Calculated properties

* rock salt CdTe (space group Fm-3m): GGA-PBEsol bulk modulus 56 GPa [measured: bulk modulus = 68.7 GPa (6-coordinate, high-pressure phase)]
* InTe, sheet, on the lattice of InSe: GGA-PBEsol computed minimum direct energy gap 1.787 eV
* VNiSi (vanadium nickel silicide) (space group F-43m): vdW-DF2 electronic density of states near the Fermi level (within about 0.2 eV) 1.315 states/eV per atom, Fermi velocity averaged over the Fermi surface 1.225 10⁵ m/s, spin polarisation of the electronic states near the Fermi level 91.47 %, largest single-site spin moment (m_max) 0.876 μ_B
* AgNiAsCl (space group R3m): GGA-PBEsol electronic density of states near the Fermi level (within about 0.2 eV) 0.654 states/eV per atom, Fermi velocity averaged over the Fermi surface 2.870 10⁵ m/s
* ordered Sn0.5Ge0.5Se (space group Pmn21): LDA (remark: doubtful: it includes the strain energy of another functional's geometry) ΔH_f -0.30 eV/atom
* LiCuIn2Se4 (lithium copper indium selenide) (space group I-4): r²SCAN V/N 25.3 Å³/atom
* ordered In0.5Al0.5N (space group P3m1), biaxially strained by -0.5% in the (0001) plane: RPBE+D3 effective mass of electrons 0.16 m0
* MgZnO2 (space group P3m1): rigid-ion Morse (force field) VRH shear modulus G 34.36 GPa, isotropic Young's modulus in the Voigt–Reuss–Hill (VRH) scheme 94.92 GPa, energy relative to the Cmmm phase (form 1) -26.16 meV atom⁻¹
* Zn3Ru2 intermetallic (space group P4132): GGA-PBEsol ρ_calc 9.448 g/cm^3, mean nearest-neighbour distance 2.576 Å, lattice constant a 6.542 Å, mean distance between the zinc site and the 12 closest atoms 2.740 Å
* Ta4HfNbC2N4 (space group P3m1): MACE-MPA-0 (machine-learned potential) bulk modulus 312 GPa
* SnBiInTe4 (tin bismuth indium telluride), free-standing 2D crystal: GGA-PBE lattice constant a 4.401 Å, mean nearest-neighbour distance 3.062 Å, thickness d from the bottommost to the topmost atom 10.97 Å, shortest bond length from In to its first coordination sphere 2.917 Å, longest In–neighbour distance in the first coordination sphere 3.225 Å
* TaNbO5 (space group Pm), -1.5% uniaxial strain along [100]: PBE0 computed electronic band gap 3.76 eV
* Fe2MnPt3Ni2 (space group Pmmm): TPSS (remark: not the ground state) computed electronic band gap 0.00 eV
* Sr2MnB2O6 (space group P21/c): PBE+U ΔH_f -2.97 eV/atom
* ordered W0.75Mo0.25Si2 (space group Cmmm), biaxially strained by +0.5% in the (100) plane: r²SCAN lattice constant a 4.532 Å, lattice constant b 7.847 Å, cell length c 9.130 Å, ρ_calc 8.919 g/cm^3, mean nearest-neighbour distance 2.595 Å, shortest bond length from W to its first coordination sphere 2.610 Å
* LaBi2ScO6 (lanthanum bismuth scandium oxide) (space group R3): PET-OMat-S (machine-learned potential) bulk modulus 78 GPa
* RbLiMgF4 (rubidium lithium magnesium fluoride) (space group P4/mmm), under 2 GPa: LDA computed electronic band gap 5.59 eV
* Tl2Pb2CrO6 (thallium lead chromium oxide) (space group I4/mmm): r²SCAN (remark: doubtful: it includes the strain energy of another functional's geometry) ΔH_f -1.14 eV/atom
* ordered In0.75Ga0.25Se0.75S0.25 (space group P3m1), biaxially strained by -4.5% in the (0001) plane: B3LYP computed minimum direct energy gap 2.452 eV
* KCr3O8 (space group C2/m): GGA-PBEsol (remark: doubtful: the gap is so narrow that the bands may be inverted) effective mass of electrons 1.06 m0
* Bi (space group P4/nmm): GGA-PBEsol (remark: doubtful) Fermi velocity averaged over the Fermi surface 13.40 10⁵ m/s
* PdNi3 (space group Cmmm), +0.5% uniaxial strain along [001]: PW91 electronic density of states near the Fermi level (within about 0.2 eV) 1.654 states/eV per atom, spin polarisation of the electronic states near the Fermi level -79.78 %, largest single-site spin moment (m_max) 0.770 μ_B
* ordered W0.5Mo0.5Te2, free-standing 2D crystal, in-plane ε_xx = ε_yy = +1.6%: PET-OMat-S (machine-learned potential) (remark: without LO-TO splitting) highest-frequency Γ mode without LO–TO splitting 276 1/cm
* AuCu2 (space group Fd-3m): PET-OMat-S (machine-learned potential) wavenumber of the lowest-lying optical phonon at the Brillouin zone centre (negative if imaginary) 40.05 1/cm
* ordered Zr0.75Hf0.25 (space group Pm-3m): GGA-PBE ρ_calc 8.161 g/cm^3, mean nearest-neighbour distance 3.192 Å, lattice constant a 4.514 Å, mean distance between the hafnium site and the 12 closest atoms 3.192 Å
* ordered In0.5Ga0.5Se0.5Te0.5 (space group Fmmm): SevenNet-0 (machine-learned potential) (remark: without LO-TO splitting) highest-frequency Γ mode without LO–TO splitting 238 1/cm
* Pb3HfZr2O9 (space group P3m1): LDA hole effective mass (harmonic mean over directions) 0.895 m0
* SrZrO3 (strontium zirconium oxide) (space group Pm-3m), with the lattice vectors of SrTiO3: r2SCAN0 computed electronic band gap 6.46 eV
* Co3PtSiGe (space group Pm): GGA-PBE mean distance between the platinum site and the 13 closest atoms 2.684 Å
* ordered W0.25Mo0.75S0.75Se1.25 (space group P3m1), biaxially strained by +2.4% in the (0001) plane: GFN1-xTB (tight binding) V/N 19.7 Å³/atom
* SnSi2O6 (space group C222), with the lattice vectors of GeSi2O6: HSE06@PBE computed electronic band gap 5.11 eV
* ordered Hf0.4Zr0.6C (space group R-3m): r²SCAN V/N 12.8 Å³/atom